DFT results

1. SrCaCo4GaB3 (space group C2): DFT-PBEsol (remark: doubtful: the cell and its end members may not have kept one structure) energy of mixing from SrCaCo4Ga4 and SrCaCo4B4 in the F222 structure 64.56 meV/atom